Computed values

formula & space group & case & theory & total Huang-Rhys (HR) factor of the defect centre & acceptor emission bandwidth at RT [eV] \\
\hline
anorpiment (As2S3) & P-1 & P on S's site & the study of a defect (r2SCAN+rVV10, along one configuration coordinate) & 15.1 & 0.31 \\
defect chalcopyrite zinc gallium selenide & - & Mg replacing Ga & the study of a defect (r2SCAN+rVV10, along one configuration coordinate) & 23.2 & 0.37 \\
InAlP$_{2}$ & P$\bar{4}$m2 & Si replacing P & the study of a defect (r2SCAN, along one configuration coordinate) & 7.2 & 0.28 \\
Li$_{8}$TaNb$_{7}$O$_{24}$ & R3 & N replacing O & the study of a defect (r2SCAN, along one configuration coordinate) & 16.1 & 0.671 \\
8H-silicon carbide & - & B replacing C & the study of a defect (r2SCAN, along one configuration coordinate) & 3.5 & 0.42 \\
MgCdSi2As4 & I-4 & B on Si's site & the study of a defect (r2SCAN, along one configuration coordinate) & 4.1 & 0.22 \\
RbYSe$_{2}$ & R$\bar{3}$m & As replacing Se & r2SCAN+rVV10 & 21.2 & 0.37 \\
barium pyrovanadate (Ba$_{2}$V$_{2}$O$_{7}$) & P$\bar{1}$ & Ti replacing vanadium & the study of a defect (r2SCAN, along one configuration coordinate) & 17.1 & 0.632 \\
AgMg$_{2}$InTe$_{4}$ & I$\bar{4}$2m & Sb replacing Te & the study of a defect (r2SCAN+rVV10, along one configuration coordinate) & 9.8 & 0.26 \\
Au2(SeO3)2(SeO4) & Cmc21 & As on Se's site & the study of a defect (r2SCAN+rVV10, along one configuration coordinate) & 14.6 & 0.39 \\
CsLaW2O8 & P4/nnc & Nb on W's site & the study of a defect (r2SCAN, along one configuration coordinate) & 17.5 & 0.589 \\
nitronium hexafluoroarsenate ((NO$_{2}$)AsF$_{6}$) & C2/m & C replacing N & the study of a defect (r2SCAN+rVV10, along one configuration coordinate) & 12.7 & 0.856 \\
Ba$_{3}$La$_{4}$O$_{9}$ & R3 & Ca replacing La & the study of a defect (r2SCAN, along one configuration coordinate) & 47.0 & 0.756 \\